First-principles data

Q: What does r2SCAN+rVV10 give for a NaCl-type MgO–BeO superlattice with (001) orientation (4 and 2 cation planes in turn, stress-free, space group Pmn21) (remark: not checked against measurements; the rock-salt cell is probably only metastable)?
A: The share of O in the valence band edge is 0.97, the share of O in the conduction band edge is 0.53, the share of Mg in the conduction band edge is 0.41 and the share of Be in the conduction band edge is 0.06.

Task: estimate the harmonic transition-state theory on r2SCAN+rVV10//rev-vdW-DF2 result for the reaction Ti(CH3CH(CH3)O)2(NH)* → Ti(CH3CH(CH3)O)2* + NH* on N/Ti-terminated TiN(100) (remark: the same calculation in rev-vdW-DF2 missed its lab check on barriers).
Answer: log10 of the forward rate constant in s⁻¹ (200 °C) -13.0, log10 of the forward rate constant in s⁻¹ (300 °C) -8.6, log10 of the forward rate constant in s⁻¹ (400 °C) -5.5 and log10 of the backward rate constant in s⁻¹ (300 °C, per site at unit coverages) 6.7

Task: estimate the transition-state theory on HSE06-D3(BJ)//r2SCAN+rVV10 result for the reaction BCl3(g) → BCl2* + Cl* (dissociative adsorption) at the two atoms of one dimer (bare Si and bare Si) on otherwise Cl-covered Si(001)-2×1 (2.36 nm² cell) (remark: r2SCAN+rVV10 missed its lab check on barriers; a barrierless path may exist).
Answer: log10 of the rate constant of crossing the barrier in s⁻¹ (from the adsorbed state, 800 °C) 11.6 and log10 of the rate constant of crossing the barrier in s⁻¹ (from the adsorbed state, 1000 °C) 11.7

Q: What does harmonic transition-state theory on rev-vdW-DF2 give for CH3CHCHC* → CH2CHCHC* + H* on the Al-terminated Al3Ti(110) surface (remark: this method missed its lab check on barriers)?
A: The log10 of the forward rate constant in s⁻¹ (200 °C) is 1.5, the log10 of the forward rate constant in s⁻¹ (300 °C) is 3.4, the log10 of the forward rate constant in s⁻¹ (400 °C) is 4.8 and the log10 of the backward rate constant in s⁻¹ (300 °C, per site at unit coverages) is 5.7.